At the r2SCAN0 level, K3Mg2F7 [#139] shows a calculated VBM–CBM gap of 10.29 eV.